CrRh in Pmma, #51 by r2SCAN -> ⟨q_Bader⟩(Cr) 0.82 e, ⟨q_Bader⟩(Rh) -0.82 e
RbCuAu₂S₂ in C2/m, #12 by r2SCAN+rVV10 -> ⟨q_Bader⟩(Rb) 0.84 e, ⟨q_Bader⟩(Cu) 0.42 e, ⟨q_Bader⟩(Au) -0.03 e, ⟨q_Bader⟩(S) -0.60 e
Sr₂Pd₃Ge₄Si in P4̄m2, #115 by r2SCAN -> ⟨q_Bader⟩(Sr) 1.40 e, ⟨q_Bader⟩(Pd) -0.74 e, ⟨q_Bader⟩(Ge) -0.11 e, ⟨q_Bader⟩(Si) -0.13 e
Hf₃SnO₈ in P2, #3 by r2SCAN -> ⟨q_Bader⟩(Hf) 2.75 e, ⟨q_Bader⟩(Sn) 2.61 e, ⟨q_Bader⟩(O) -1.36 e
C₂H₄Cl₂ in Pnma, #62 by r2SCAN+rVV10 -> ⟨q_Bader⟩(C) 0.11 e, ⟨q_Bader⟩(H) 0.07 e, ⟨q_Bader⟩(Cl) -0.26 e
GdScS3 in Pnma by r2SCAN -> ⟨q_Bader⟩(Gd) 1.97 e, ⟨q_Bader⟩(Sc) 1.87 e, ⟨q_Bader⟩(S) -1.28 e
MgInBi₂ in P4/mmm, #123 by r2SCAN+rVV10 -> ⟨q_Bader⟩(Mg) 1.51 e, ⟨q_Bader⟩(In) 0.21 e, ⟨q_Bader⟩(Bi) -0.86 e
K₂TlAgCl₆ in P2₁/c, #14 by r2SCAN+rVV10 -> ⟨q_Bader⟩(K) 0.87 e, ⟨q_Bader⟩(Tl) 1.34 e, ⟨q_Bader⟩(Ag) 0.68 e, ⟨q_Bader⟩(Cl) -0.63 e
MgGa2VO6 in P1 by r2SCAN+U -> ⟨q_Bader⟩(Mg) 1.76 e, ⟨q_Bader⟩(Ga) 1.99 e, ⟨q_Bader⟩(V) 2.23 e, ⟨q_Bader⟩(O) -1.33 e
RhSn2 in I4/mcm by r2SCAN -> ⟨q_Bader⟩(Rh) -0.79 e, ⟨q_Bader⟩(Sn) 0.40 e
K₂PtI₆ in P4/mnc, #128 by r2SCAN+rVV10 -> ⟨q_Bader⟩(K) 0.85 e, ⟨q_Bader⟩(Pt) 0.13 e, ⟨q_Bader⟩(I) -0.31 e
Zr₂NbSe₄ in C2/m, #12 by r2SCAN -> ⟨q_Bader⟩(Zr) 1.73 e, ⟨q_Bader⟩(Nb) 1.27 e, ⟨q_Bader⟩(Se) -1.18 e
Th₃Pt₄ in R3̄, #148 by r2SCAN -> ⟨q_Bader⟩(Th) 1.88 e, ⟨q_Bader⟩(Pt) -1.41 e
La₂Au in C2/m, #12 by r2SCAN -> ⟨q_Bader⟩(La) 0.80 e, ⟨q_Bader⟩(Au) -1.60 e
CaSiP2 in I-42d by r2SCAN -> ⟨q_Bader⟩(Ca) 1.48 e, ⟨q_Bader⟩(Si) 2.14 e, ⟨q_Bader⟩(P) -1.81 e
YCrO₃ in C2/c, #15 by r2SCAN+U -> ⟨q_Bader⟩(Y) 2.23 e, ⟨q_Bader⟩(Cr) 1.86 e, ⟨q_Bader⟩(O) -1.36 e